Computed values

Calculations on Cs2Sn2O3 (cesium tin oxide) (Pnma) with r²SCAN+rVV10 yield a total magnetic moment per atom of 0.0 μB/atom.